{"formula": "amorphous HfO2 with 6.7 OH/nm²", "case": "reaction O-H* + HfCp(NMe2)3 → O-Hf(C5H5)(NMe2)2* + HNMe2 (HfCp(NMe2)3 = (cyclopentadienyl)tris(dimethylamido)hafnium) at a full inhibitor layer of 1-hexyne (bound by BuCCH + OH* → C6H9* + H2O; 5.0 per nm²), less one molecule per cell,, 1.19 nm² supercell, gas pressure 10 Pa", "xc": "transition-state theory on rev-vdW-DF2//r²SCAN+rVV10", "remark": "not checked against measurements; from a constrained structure, not a true saddle; one patch of a glass that a learned potential made; with estimated vibrations", "Arrhenius activation energy at 250 °C, relative to the adsorbed state [eV]": 3.68, "log10 of the first-order rate constant for reaction of the adsorbed species, in s⁻¹, at 250 °C": -27.4, "lg of the reactive collision probability at the surface at 250 °C": -41.0}
{"formula": "α-cristobalite SiO2(101) surface with 4.9 Si-H groups per nm²", "case": "reaction HfCp(NMe2)3 → Hf(C5H5)(NMe2)2* + NMe2* (opening one of the surface's Si-O bonds; HfCp(NMe2)3 = (cyclopentadienyl)tris(dimethylamido)hafnium), 1.63 nm² supercell, gas pressure 10 Pa", "xc": "transition-state theory on HSE06-D3(BJ)//r²SCAN+rVV10", "remark": "r2SCAN+rVV10 missed its lab check on sticking probabilities; a lower path may exist; with estimated vibrations", "log10 of the first-order rate constant for reaction of the adsorbed species, in s⁻¹, at 250 °C": -17.6}